Computed values

Calculations on a Zn atom (neighbours O at 1.94, 1.94 and 1.96 Å; H at 1.74 Å; nearest metal Zn at 3.14 Å; 1.74 Å from the defect) at an O vacancy holding one H (charge +1; as H on metal; the missing O was bonded to 1 In, 2 Ga and 1 Zn; nearest metals Zn at 1.9 Å, In at 2.0 Å, Ga at 2.4 Å, Ga at 2.9 Å and Ga at 3.2 Å) in amorphous indium gallium zinc oxide with an atomic ratio of In:Ga:Zn = 1:2:1 with HSE06 on r2SCAN geometries (remark: such values missed their lab check; a learned potential made the glass; includes a lasting rearrangement of the glass) yield a ⁶⁷Zn C_Q of 17.8 MHz and an EFG asymmetry parameter η of 0.47.
With HSE, we obtain for the S_N defect in beta-N4Si3 (No. 176) (N 2c site on the threefold axis, +1 charge state) (remark: its small supercell probably lowers the symmetry) a nearest-neighbor S–Si distance (3 Si atoms) of 2.09 Å and a force constant k of the S–Si stretch (3 nearest Si atoms) of 12.4 eV/Å².
Calculations on the gas-phase reaction SbH2(iBu) → SbH3 + Me2C=CH2 with PBE0-D3(BJ) (remark: not checked against measurements) yield an enthalpy of activation at 298 K (one step) of 227.5 kJ/mol and a ΔS^‡ for one step at 298 K, 1 bar of 0 J/(mol K).
Calculations on a Zn atom (bonded to 4 O; 2.76 Å from the defect) at interstitial H (charge -1; as H on metal; nearest metals In at 1.9 Å, In at 2.2 Å, Ga at 2.6 Å, Ga at 2.6 Å and Zn at 2.8 Å) in InGaZnO4 (amorphous) with LAK on r2SCAN geometries (remark: such values missed their lab check; a learned potential made the glass; usually not the lowest form at this charge) yield a ⁶⁷Zn C_Q of 23.4 MHz.
With B2GP-PLYP-D3(BJ)//ωB97X-D3(BJ), we obtain for the gas-phase reaction e + TaF3Cl → TaF2Cl + F⁺ + 2e (remark: not checked against measurements) a thermodynamic energy threshold E_thr at 0 K of 23.13 eV.
Calculations on the process e⁻ + CH2FCH2 → CH2FCH⁻ + H (DEA, gas phase, product anion as loosely associated fragments) (parent molecule: 2-fluoroethyl radical) with PBE0-D3(BJ)//ωB97X-D3(BJ) (remark: not checked against measurements) yield a thermodynamic energy threshold E_thr at 0 K of 2.63 eV.
With PBE0-D3(BJ)//ωB97X-D3(BJ), we obtain for the gas-phase dissociative ionization e⁻ + Rh(Me-amd)(cod) → Rh(cod) + Me-amd⁺ (rearranged) + 2 e⁻ (Me-amd: N,N'-dimethylacetamidinato, cod: 1,5-cyclooctadiene) (remark: not checked against measurements) a thermodynamic energy threshold E_thr at 0 K of 11.93 eV.
Calculations on gaseous NCl with ωB97M-V//PBE0-D3(BJ) yield an electronic ground-state spin multiplicity of 3.
Calculations on H trapped at a vacancy of Nb in NbN (P-6m2) (H next to 2 Nb and 4 N) with r²SCAN yield a minimum H-Nb distance of 1.83 Å, a minimum H-N distance of 2.26 Å and a distance from H to the nearest ideal Nb lattice site (vacant) of 1.48 Å.
Calculations on interstitial O in NbAl3 (I4/mmm) (under 1 bar of O2, if no compound forms) with r2SCAN+rVV10 on rescaled r2SCAN geometries (remark: not checked against measurements; beyond the dilute limit, so only a formal value) yield a log10 of the equilibrium concentration of dissolved O in atoms per host atom at 100 °C of 17.9, a log10 of the equilibrium concentration of dissolved O in atoms per host atom at 400 °C of 7.9 and a log10 of the equilibrium concentration of dissolved O in atoms per host atom at 800 °C of 3.3.
With ωB97M-V//PBE0-D3(BJ), we obtain for the gas-phase reaction ReF3 → ReF2 + F a bond dissociation enthalpy at 298 K of 447.4 kJ/mol, a reaction Gibbs energy, ΔrG, at T = 298 K and p = 1 bar of 409 kJ/mol, a reaction Gibbs energy, ΔrG, at T = 500 K and p = 1 bar of 382 kJ/mol and a reaction Gibbs energy, ΔrG, at T = 700 K and p = 1 bar of 356 kJ/mol.
With r²SCAN, we obtain for SnO2 (P42/mnm) with Bi on 2.08% of the Sn sites (5.7×10²⁰ cm⁻³) (periodic array of neutral dopants, at the undoped r2SCAN lattice, no spin-orbit coupling) (remark: not checked against measurements; its carriers are neither clearly free nor bound) a doping-induced valence band edge shift (aligned at the host cores) of -0.011 eV, an unfolded spectral weight of the valence band maximum of 99 %, a proportion of the VBM wavefunction residing on Bi of 0.0 % and an energy of the minority-spin valence band edge relative to the majority-spin edge of 0.008 eV.
Calculations on vanadium on W's site in free-standing monolayer WS2 (2H) under 2% biaxial compression with HSE (remark: a hybrid suits the metal reservoir poorly; not checked against measurements) yield a formation energy for q = 0, chemical potentials from bcc V and bcc W of 0.06 eV.
With B2GP-PLYP-D3(BJ)//ωB97X-D3(BJ), we obtain for gaseous GaHEt2 (name: diethylhydridogallium) (remark: not checked against measurements; the ion is at best metastable) an AEA of -0.02 eV and a VDE (anion) of 0.70 eV.
Calculations on the aqueous equilibrium [Sb(OH)3] + HF ⇌ [SbF(OH)2(H2O)] with LC-ωPBE-D3(BJ)/SMD//B3LYP-D4 with no outer waters (remark: not checked against measurements, and ωB97M-V/SMD's mean absolute error on binding constants is 8.1 log units) yield a log10(Keq) at T = 25 °C of 5.2.
Calculations on an O atom (bonded to 2 Ga and 1 Zn; 3.26 Å from the defect) at interstitial H (charge -1; as a hydroxyl; nearest metals Zn at 2.4 Å, Zn at 2.5 Å, Zn at 2.6 Å, Zn at 2.8 Å and Ga at 2.8 Å) in amorphous GaZnO_x (Ga/Zn = 2/1) with r²SCAN (remark: not checked against measurements; a learned potential made the glass; metals trap two of the electrons, and in HSE06 such forms are almost never as stable as charge +1; includes a lasting rearrangement of the glass; without the cell's charged background, about 0.2 eV higher per unit of positive charge; with the core hole its sign may differ) yield a ΔEB(O 1s, initial state) with respect to the pristine-film O average of 0.27 eV and an initial-state contribution to the O 1s binding energy shift, referenced to the same atom with no defect present of 0.08 eV.